DFT results

compound & case & method & result \\
\hline
W_6 cluster on the clean m-ZrO2(-111) surface & energetically preferred flat adsorption geometry & r2SCAN+rVV10 & shortest W-W internuclear distance in the cluster 2.25 Å; min. distance to a surface oxygen atom 2.00 Å; total Bader charge of the cluster 1.23 e; cluster-projected net spin moment, Hirshfeld scheme 0.0 μ_B; adhesion energy relative to the free cluster frozen in its supported geometry (positive = bound) 10.60 eV \\
6-atom W cluster on the bare NiAl(110) surface & energetically preferred flat adsorption geometry & r2SCAN+rVV10 & shortest W-W internuclear distance in the cluster 2.33 Å; min. distance to a surface nickel atom 2.49 Å; total Bader charge of the cluster -1.58 e; cluster-projected net spin moment, Hirshfeld scheme 0.9 μ_B; adhesion energy relative to the free cluster frozen in its supported geometry (positive = bound) 15.98 eV \\